When tetragonal Sn₂OS (space group P4/nmm) is calculated with r2SCAN+rVV10, the crystal density is 5.42 g/cm3, the formation energy with respect to competing phases is 86 meV/atom and the cohesive energy is 4.12 eV/atom.
When Li6BaPd (space group Cm) is calculated with r2SCAN, the E_form is -0.12 eV/atom.